## MgZn₃Zr₄Rh₄ (I4mm)
MACE-MPA-0 (machine-learned potential) results
bulk modulus B: 125 GPa

## Ba₂SrS₃ (Immm)
r2SCAN results
cell volume per atom: 31 Å³ per atom